Calculated properties

[HSE06 with spin–orbit coupling] Li5Pt2H9 (space group #140), n-type carriers: Seebeck coefficient at 300 K and a carrier concentration of 1e+18 cm⁻³ = -386 uV/K, Seebeck coefficient at 300 K and a carrier concentration of 1e+19 cm⁻³ = -196 uV/K, Seebeck coefficient at 300 K and a carrier concentration of 1e+20 cm⁻³ = -59 uV/K
[HSE06 with spin–orbit coupling] hafnium tungstate (HfW2O8) (space group #164), n-type carriers: Seebeck coefficient at 300 K and a carrier concentration of 1e+18 cm⁻³ = -504 uV/K, Seebeck coefficient at 300 K and a carrier concentration of 1e+19 cm⁻³ = -308 uV/K, Seebeck coefficient at 300 K and a carrier concentration of 1e+20 cm⁻³ = -137 uV/K, Seebeck coefficient at 300 K and a carrier concentration of 1e+21 cm⁻³ = -47 uV/K